| formula | space group | system | functional | remark | formation energy [eV] |
|---|---|---|---|---|---|
| triclinic Nb3Rh7 | P-1, #2 | neutral Nb_Rh defect (site 1 of 4), supercell size: 30 atoms, chemical potential limit: Nb-rich | r²SCAN+D3(BJ)-ATM | doubtful: it includes the strain energy of another functional's geometry | 0.3 |
| tetragonal Co9B2Ge4 | I-42m, #121 | neutral B_i defect, 30-atom supercell, referenced to the pure elements | DFT (r2SCAN) | - | 0.7 |